A (011̄2) slab of Cr₃N₂ (space group R3̄c, No. 167) was studied in r2SCAN, where its electron work function equals 3.78 eV. AgPS₃ (space group C2/m, No. 12) was studied in the Bethe-Salpeter equation for an X-ray absorption spectrum (on r²SCAN's bands), where its X-ray absorption cross section at the first maximum of the phosphorus K edge from the Bethe–Salpeter equation equals 0.53 Mb. LiBaP (space group P6₃/mmc, No. 194) was studied in HSE06, where its computed electronic band gap equals 1.68 eV. cubic pyrochlore Y₂Ge₂O₇ was studied in HSE06, where its total magnetic moment per atom equals 0.00 μB/atom.